Calculated properties

| crystal | symmetry | system | theory | volume [Å³ per atom] |
|---|---|---|---|---|
| Sr2PbTiO6 | P4/mmm | - | MACE-MPA-0 (machine-learned potential) | 14 |
| B1 cesium bromide | - | under biaxial strain of -4.5% in the (001) plane | PBEsol+D3(BJ) | 40 |
| K2AgInF6 | Fm-3m | - | r²SCAN | 17 |
| CrW3C2N2 | Fmm2 | - | r²SCAN | 10 |